MnNi (R$\bar{3}$m) by DFT-r2SCAN → density of states N(E) averaged over approximately E$_{F}$ ± 0.2 eV 1.492 states/eV per atom, mean magnitude of the group velocity on the Fermi surface 3.021 10⁵ m/s
Mg$_{3}$Sc (Pm$\bar{3}$m) by DFT-PBEsol → density of states N(E) averaged over approximately E$_{F}$ ± 0.2 eV 0.904 states/eV per atom, mean magnitude of the group velocity on the Fermi surface 4.306 10⁵ m/s, Hill shear modulus 16.93 GPa, E$_{Hill}$ 45.17 GPa, second-order elastic constant C$_{11}$ 48.66 GPa, second-order elastic constant C$_{12}$ 43.56 GPa